| Formula | Case | Method | Remark | Result |
|---|---|---|---|---|
| splitting of surface-bound AlCl₃ into adsorbed AlCl₂ and one chlorine adatom on the aluminum-terminated (100) face of RuAl precovered with 13.0 fluorine atoms per square nanometer | simulation cell of 1.07 nm² in the surface plane | harmonic transition-state theory on r²SCAN+rVV10//rev-vdW-DF2 | the same calculation in rev-vdW-DF2 missed its lab check on clean surfaces' barriers; the barrier may be too high, as the path starts above the reactants' lowest state; the saddle has no imaginary mode on a rigid slab; the surface itself rearranges; the layer rearranges into a higher form than its reference, and a lower one may exist; any barrier to entering the layer is left out; may be too fast, as any rise to the separated fragments isn't counted | log10 of the reactive sticking coefficient at 300 °C, neglecting site blocking by the layer 0.0 |
| the reaction SiH3N(CH3)2* → SiH2N(CH3)2* + H* on Si-terminated TaSi2(10-12) precovered with 7.9 CH3 per nm² | 1.53 nm² cell | harmonic transition-state theory on rev-vdW-DF2 | this method missed its lab check on clean surfaces' barriers; the layer has a lower arrangement that the search missed; the surface itself rearranges; may be too fast, as any rise to the separated fragments isn't counted | log10 of the reactive sticking coefficient at 300 °C, neglecting site blocking by the layer -10.3 |
| on-surface decomposition of Mo(N(CH₃)₂)4* to Mo(N(CH₃)₂)3* and N(CH₃)₂* on Mo(321) with an Al coverage of 5.4 per nm² | simulation cell of 1.67 nm² in the surface plane | harmonic transition-state theory on RPBE//rev-vdW-DF2 | may be too fast, as any rise to the separated fragments isn't counted | log10 of the reaction probability per incident gas molecule at 300 °C -13.5 |
| the reaction H2O* → OH* + H* on Ru(10-15) precovered with 5.9 C2H5 per nm² | 1.35 nm² cell | harmonic transition-state theory on optB88-vdW//rev-vdW-DF2 | the same calculation in rev-vdW-DF2 missed its lab check on clean surfaces' barriers; the layer has a lower arrangement that the search missed; the search may have missed a lower arrangement of the layer; any barrier to entering the layer is left out | log10 of the reactive sticking coefficient at 300 °C, neglecting site blocking by the layer -4.8 |
| reaction Al(CH₃CH(CH₂)CH₃)3* → Al(CH₃CH(CH₂)CH₃)2* + CH₃CH(CH₂)CH₃* on Al/Sc-terminated Al₃Sc(111) precovered with 6.9 Br per nm² | simulation cell of 2.03 nm² in the surface plane | harmonic transition-state theory on RPBE//rev-vdW-DF2 | may be too fast, as any rise to the separated fragments isn't counted | log10 of the reactive sticking coefficient at 300 °C, neglecting site blocking by the layer -27.5 |
| the reaction MoBr4* → MoBr3* + Br* on Si-terminated tetragonal MoSi2(112) precovered with 6.5 Br per nm² | 1.24 nm² cell | harmonic transition-state theory on RPBE//rev-vdW-DF2 | the layer has a lower arrangement that the search missed; the saddle has no imaginary mode on a rigid slab; the surface itself rearranges; the layer rearranges into a higher form than its reference, and a lower one may exist; getting through the layer probably has a higher barrier; may be too fast, as any rise to the separated fragments isn't counted | log10 of the reactive sticking coefficient at 300 °C, neglecting site blocking by the layer -45.4 |
| loss of one F atom from adsorbed IrF₆ to the Ir(211) surface, leaving IrF₅* and F*, at a fluorine precoverage of 11.0 atoms per nm² | simulation cell of 1.09 nm² in the surface plane | harmonic transition-state theory on rev-vdW-DF2 | this method missed its lab check on clean surfaces' barriers; the barrier may be too high, as the path starts above the reactants' lowest state; the layer rearranges into a higher form than its reference, and a lower one may exist; a lower path, on which other bonds change too, may exist; may be too fast, as any rise to the separated fragments isn't counted | log10 of the reactive sticking coefficient at 300 °C, neglecting site blocking by the layer -6.9 |
| the reaction Co(CH2CHCH2)(CO)3* → Co(CH2CHCH)(CO)3* + H* on Si-terminated CoSi2(111) precovered with 8.1 H per nm² | 1.49 nm² cell | harmonic transition-state theory on optB88-vdW//rev-vdW-DF2 | the same calculation in rev-vdW-DF2 missed its lab check on clean surfaces' barriers; the layer has a lower arrangement that the search missed; the barrier may be far too high, as the path may not begin at the reactant's lowest pose; any barrier to entering the layer is left out; may be too fast, as any rise to the separated fragments isn't counted | log10 of the reactive sticking coefficient at 300 °C, neglecting site blocking by the layer -1.7 |